Task: estimate the GGA-PBE result for a gallium-on-beryllium substitution in CsCl-type BeCo (site fraction 1/16).
Answer: substitution energy 0.43 eV

Task: estimate the GGA-PBE result for Ga substituting for Sn in Mn3Sn (space group P63/mmc) (1 in 6) (remark: doubtful: it includes the strain energy of another functional's geometry).
Answer: substitution energy -0.18 eV

Task: estimate the r²SCAN result for P substituting for C in Si7C (space group P-43m) (1 in 4) (remark: doubtful: it includes the strain energy of another functional's geometry).
Answer: substitution energy -1.47 eV

Q: What does GGA-PBE give for a bismuth-on-tin substitution in MgZnSnO$_{4}$ (space group Imma) (site fraction 1/4) (remark: doubtful: it includes the strain energy of another functional's geometry)?
A: The substitution energy is 2.73 eV.

Task: estimate the GGA-PBE result for a carbon-on-nitrogen substitution (site 1 of 6) in InGa$_{3}$Al$_{2}$N$_{6}$ (space group Cm) (site fraction 1/12).
Answer: substitution energy 3.40 eV

Task: estimate the rVV10 result for an indium-on-tin substitution in SnSb$_{2}$Se$_{2}$Te$_{2}$ (space group R3m) (site fraction 1/4).
Answer: substitution energy 0.16 eV

Task: estimate the PET-OMAD-S (machine-learned potential) result for Mg substituting for Al (site 1 of 7) in Al7P2As5 (space group R3m) (1 in 21).
Answer: substitution energy 0.58 eV

Task: estimate the GGA-PBEsol result for an iodine-on-selenium substitution in Li$_{2}$Mg$_{3}$As$_{2}$Se (space group P4/mmm) (site fraction 1/4).
Answer: substitution energy 1.03 eV

Task: estimate the GGA-PBEsol result for a nickel-on-copper substitution in BaCu$_{2}$As$_{2}$ (space group I4/mmm) (site fraction 1/10).
Answer: substitution energy -0.38 eV

Q: What does SevenNet-l3i5 (machine-learned potential) give for a zinc-on-platinum substitution in Cu3Au-type PtCu$_{3}$ (site fraction 1/8)?
A: The substitution energy is 0.43 eV.

Task: estimate the SevenNet-0 (machine-learned potential) result for N substituting for O (site 2 of 10) in MgGe2O5 (space group Pc) (1 in 20).
Answer: substitution energy 4.47 eV

Task: estimate the GGA-PBE result for an indium-on-zinc substitution (site 1 of 2) in ordered Mg$_{0.5}$Zn$_{0.5}$O (space group Ama2) (site fraction 1/8).
Answer: substitution energy 1.11 eV

Q: What does r²SCAN give for an antimony-on-sulfur substitution in PdPtSTe (space group R3m) (site fraction 1/7) (remark: doubtful: it includes the strain energy of another functional's geometry)?
A: The substitution energy is -0.24 eV.

Task: estimate the GGA-PBE result for Ga substituting for Sc in rock-salt ScN (space group Fm-3m) (1 in 16).
Answer: substitution energy 4.33 eV

Q: What does GGA-PBE give for a chlorine-on-oxygen substitution in RhO$_{2}$ (rhodium dioxide) (space group P4$_{2}$/mnm) (site fraction 1/16)?
A: The substitution energy is 2.26 eV.

Task: estimate the r²SCAN result for a niobium-on-tantalum substitution (site 1 of 3) in TiTa$_{3}$C$_{3}$ (space group R3m) (site fraction 1/12).
Answer: substitution energy 0.05 eV

Task: estimate the PET-OMat-S (machine-learned potential) result for an indium-on-molybdenum substitution in TiMoTe$_{4}$ (space group P$\bar{6}$m2) (site fraction 1/4) (remark: doubtful: it includes the strain energy of another functional's geometry).
Answer: substitution energy 2.15 eV

Q: What does PET-OMat-S (machine-learned potential) give for an indium-on-lead substitution (site 3 of 3) in Mg$_{3}$Pb$_{3}$S$_{5}$Se (space group P3m1) (site fraction 1/12)?
A: The substitution energy is 0.37 eV.

Task: estimate the r²SCAN result for a molybdenum-on-tungsten substitution in ThWB$_{4}$ (space group Cmmm) (site fraction 1/4).
Answer: substitution energy -0.27 eV

Q: What does GGA-PBE give for a tellurium-on-bromine substitution in CsBr (cesium bromide) (space group I4/mmm) (-1.5% biaxial strain in the (001) plane, 1/16 doping)?
A: The substitution energy is 3.21 eV.

Task: estimate the PBE+D3(BJ) result for a phosphorus-on-selenium substitution (next to 3 Hf) in ordered Hf$_{0.5}$Zr$_{0.5}$S$_{1.5}$Se$_{0.5}$ (space group P3m1) (site fraction 1/6).
Answer: substitution energy 2.16 eV

Q: What does GGA-PBEsol give for a gold-on-ruthenium substitution in RuAl (ruthenium aluminide) (space group P4/mmm) (+3% biaxial strain in the (001) plane, 1/16 doping)?
A: The substitution energy is -0.40 eV.

Task: estimate the r2SCAN+rVV10 result for a hafnium-on-bismuth substitution (site 2 of 3) in Bi$_{3}$SbTe$_{6}$ (space group R3m) (site fraction 1/12).
Answer: substitution energy -1.19 eV

Q: What does GGA-PBE give for an antimony-on-zinc substitution in ZnSnO$_{3}$ (zinc metastannate) (space group R3c) (site fraction 1/8) (remark: doubtful)?
A: The substitution energy is 2.26 eV.